Formula; Symmetry; Case; Theory; Remark; Transition level above valence band (+1/0) [eV]; Transition level below conduction band (+1/0) [eV]
HfZrO4; Pc; La on Zr's site next to a vacancy of O, on the O site with 1 Hf + 2 Zr neighbours at a mean 2.11 Å, net spin 0 μB at charge +1 and 1 μB at charge 0; HISS; this method missed its lab check; 4.56; 1.93